{"compound": "an O vacancy holding two H in amorphous In-Ga oxide (In:Ga = 1:1)", "system": "mean over sites", "method": "r2SCAN + transition-state theory", "remark": "a learned potential made the glass; not checked against measurements; leaves out hops that are too fast for the theory, which lowers the mean", "log10 of the hop rate (s⁻¹) for the lowest-barrier H jump between metal atoms, charge state 0, 100 °C": -2.8, "log10 of the hop rate (s⁻¹) for the lowest-barrier H jump between metal atoms, charge state 0, 250 °C": 1.7, "log10 of the hop rate (s⁻¹) for the lowest-barrier H jump between metal atoms, charge state 0, 400 °C": 4.2}